{"formula": "GdTi2Ir2", "sg": "I4/mmm", "xc": "DFT-PBEsol", "density of states N(E) averaged over approximately E_F ± 0.4 eV [states/eV per atom]": 1.015, "spin polarisation of the electronic states near the Fermi level [%]": -13.68, "largest normal-mode wavenumber at the simulation cell's Brillouin-zone center [cm^-1]": 301.0, "max. atomic spin moment m_s [μ_B]": 7.083}
{"formula": "Mg2TiGeO6", "sg": "Amm2", "case": "periodic 2/2 multilayer", "xc": "DFT-r2SCAN", "formation enthalpy [eV per atom]": -2.71}
{"formula": "ZrMnCoPb", "sg": "F-43m", "xc": "RPA@PBEsol", "remark": "not the ground state; doubtful: it includes the strain energy of another functional's geometry", "formation enthalpy [eV per atom]": -0.01}
{"formula": "TaWAs2", "sg": "P21/c", "case": "periodic 2/2 multilayer", "xc": "DFT-r2SCAN", "density of states N(E) averaged over approximately E_F ± 0.4 eV [states/eV per atom]": 0.385}
{"formula": "TaAs2", "sg": "C2/m", "xc": "DFT (LDA)", "remark": "doubtful: it includes the strain energy of another functional's geometry", "formation enthalpy [eV per atom]": -0.51}
{"formula": "MgZr2In", "sg": "P4/mmm", "xc": "DFT-r2SCAN", "length of lattice vector a [Å]": 4.428, "c [Å]": 4.451, "density ρ [g/cm3]": 6.117, "avg. NN distance r_NN [Å]": 3.131, "mean Zr–neighbor distance (12 nearest neighbors) [Å]": 3.137}
{"formula": "BaLiAs", "sg": "Cmcm", "xc": "DFT-r2SCAN", "computed band gap [eV]": 0.82}
{"formula": "Mn2FeIr2CoGa2", "sg": "P-4m2", "xc": "DFT-r2SCAN", "net magnetization [Bohr magnetons per atom]": 1.41}
{"formula": "Mn2SSe2", "case": "atomically thin sheet, double layer, interlayer rotation 180°, Se–Se eclipsed across the interface", "xc": "SOGGA", "net magnetization [Bohr magnetons per atom]": 1.56}
{"formula": "TiCoNiAl2", "sg": "Pc", "case": "periodic 2/2 multilayer", "xc": "optPBE-vdW", "remark": "doubtful: it includes the strain energy of another functional's geometry", "formation enthalpy [eV per atom]": -0.23}
{"formula": "AgInSe2 (silver indium selenide)", "sg": "R-3m", "xc": "WC", "formation enthalpy [eV per atom]": -0.35, "measured": "AgInSe2 (I-42d): formation enthalpy -241.8 kJ/mol"}
{"formula": "Sn2Ge2SPoTe2", "sg": "Fmm2", "case": "periodic 1/1 multilayer", "xc": "DFT-PBEsol", "mean atomic volume [Å³ per atom]": 28.5}
{"formula": "Cr3Mo3Ge2", "sg": "R-3", "case": "periodic 2/2 multilayer", "xc": "DFT (LDA)", "remark": "doubtful: it includes the strain energy of another functional's geometry", "formation enthalpy [eV per atom]": -0.10}
{"formula": "ZrNi2Si2", "sg": "I4/mmm", "xc": "DFT-r2SCAN", "density of states N(E) averaged over approximately E_F ± 0.4 eV [states/eV per atom]": 0.567}
{"formula": "Nb5Cu", "sg": "Cmmm", "xc": "mTASK", "density of states N(E) averaged over approximately E_F ± 0.4 eV [states/eV per atom]": 0.920}
{"formula": "ordered NbZr0.5Ti0.5Si2", "sg": "Pm", "xc": "DFT-r2SCAN", "density of states N(E) averaged over approximately E_F ± 0.4 eV [states/eV per atom]": 0.475}
{"formula": "CuAl2-type Ta2Ni", "xc": "PBEsol+DMFT", "largest lasting magnetic moment of any d shell in the paramagnetic regime [μ_B]": 0.051, "maximum instantaneous local moment of a d shell [μ_B]": 1.083, "QP mass enhancement": 1.052}
{"formula": "ordered AgAl0.5In0.5Se2", "sg": "Pm", "case": "periodic 1/1 multilayer", "xc": "DFT-PBEsol", "density of states N(E) averaged over approximately E_F ± 0.4 eV [states/eV per atom]": 0.075}
{"formula": "ordered Pd3Al0.5In0.5", "sg": "R-3m", "case": "periodic 2/2 multilayer", "xc": "DFT (LDA)", "computed band gap [eV]": 0.00}
{"formula": "U2CuAuSn2", "sg": "P-6m2", "case": "periodic 1/1 multilayer", "xc": "DFT-r2SCAN", "net magnetization [Bohr magnetons per atom]": 1.04}
{"formula": "CaHgGe", "sg": "P63/mmc", "xc": "PET-MAD-S 1.6 (machine-learned potential)", "bulk modulus K [GPa]": 51}
{"formula": "Ti3Sn", "sg": "Pm-3n", "xc": "DFT-r2SCAN", "mean atomic volume [Å³ per atom]": 17.9}
{"formula": "ordered RbZnAs0.5P0.5", "sg": "P-3m1", "case": "periodic 2/2 multilayer", "xc": "PET-MAD-S 1.6+D3(BJ) (machine-learned potential)", "bulk modulus K [GPa]": 39}
{"formula": "SnGeSTe", "sg": "R3m", "xc": "DFT-HSE06", "density ρ [g/cm3]": 5.500, "avg. NN distance r_NN [Å]": 2.767, "length of lattice vector a [Å]": 4.125, "c [Å]": 21.58, "mean S–neighbor distance (6 nearest neighbors) [Å]": 2.897}